First-principles data

According to r2SCAN+rVV10 with HSE06 band edges, LaMg3(100) [Fm-3m] deposited on YScO3(100) [Pnma] (remark: this method failed a lab check: a barrier's change between two metals on one substrate) has a Schottky barrier height for electrons of 1.63 eV and a Schottky barrier height for holes of 4.67 eV.

According to r2SCAN with HSE06 band edges, Hf2Si on a Si(110) substrate, with P segregation (remark: this method failed its lab check) has a Schottky barrier height for electrons of 0.34 eV and a Schottky barrier height for holes of 0.77 eV.

According to r2SCAN+rVV10 with HSE06 band edges, LaPd3(100) [Pm-3m] deposited on SrZn2P2(0001) [P-3m1] (remark: this method failed a lab check: a barrier's change between two metals on one substrate) has a Schottky barrier height for electrons of 0.95 eV and a Schottky barrier height for holes of 0.49 eV.

At the r2SCAN with HSE06 band edges level, LaIr5 on an α-Ga2O3(0001) substrate (remark: this method failed its lab check) shows a Schottky barrier height for electrons of 1.12 eV and a Schottky barrier height for holes of 3.50 eV.

At the r2SCAN+rVV10 with HSE06 band edges level, the Mg(0001)–1L WSSe (Se side down) interface (remark: this method failed a lab check: a barrier's change between two contacts, against spectra) shows a Schottky barrier height for electrons of 0.642 eV and a Schottky barrier height for holes of 1.288 eV.

At the r2SCAN+rVV10 with HSE06 band edges level, CoGe(110) [C2/m] deposited on ZrSiO4(110) [I4_1/amd] (remark: this method failed a lab check: a barrier's change between two metals on one substrate) shows a Schottky barrier height for electrons of 1.92 eV and a Schottky barrier height for holes of 4.57 eV.

According to r2SCAN+rVV10 with HSE06 band edges, Fd-3m LaRu2(110) on R3c BiFeO3(11-20) (remark: this method failed a lab check: a barrier's change between two metals on one substrate) has a Schottky barrier height for electrons of 0.92 eV and a Schottky barrier height for holes of 2.46 eV.

According to r2SCAN with HSE06 band edges, CoGa3 on an AlSb(110) substrate (remark: this method failed its lab check) has a Schottky barrier height for electrons of 0.96 eV and a Schottky barrier height for holes of 0.61 eV.

According to r2SCAN+rVV10 with HSE06 band edges, Cu(111) on BaO-ended BaZrO3(001) (cubic perovskite structure) has a Schottky barrier height for electrons of 1.69 eV.

At the r2SCAN with HSE06 band edges level, YH2 on GaN(10-10) (remark: this method failed its lab check) shows a Schottky barrier height for electrons of 0.37 eV and a Schottky barrier height for holes of 2.78 eV.

At the r2SCAN+rVV10 with HSE06 band edges level, a Ni(111)/baddeleyite-structured HfO2(111) stack shows a Schottky barrier height for electrons of 2.00 eV. In the lab, Ni on HfO2 shows a Schottky barrier for electrons of 3.4 eV (ALD film on (100) Si, internal photoemission).

According to r2SCAN with hybrid band edges, a-Ho2Ti2O7 on a 4H-SiC substrate (remark: a learned potential made the glass; this method failed a lab check: barrier for electrons; 4f levels left out) has an electron injection barrier of -0.034 eV.

According to r2SCAN with HSE06 band edges, CuSe2 on 6H-SiC(0001) (remark: this method failed its lab check) has a Schottky barrier height for electrons of 0.53 eV and a Schottky barrier height for holes of 2.38 eV.

At the r2SCAN with HSE06 band edges level, RuZn3 on Si(001) (remark: this method failed its lab check) shows a Schottky barrier height for electrons of 0.36 eV and a Schottky barrier height for holes of 0.76 eV.

At the r2SCAN with HSE06 band edges level, TiNi2Ga on an AlN(0001) substrate (remark: this method failed its lab check) shows a Schottky barrier height for electrons of 2.46 eV and a Schottky barrier height for holes of 3.14 eV.

According to r2SCAN with HSE06 band edges, ScIr on an AlN(10-10) substrate (remark: this method failed its lab check) has a Schottky barrier height for electrons of 2.13 eV and a Schottky barrier height for holes of 3.47 eV.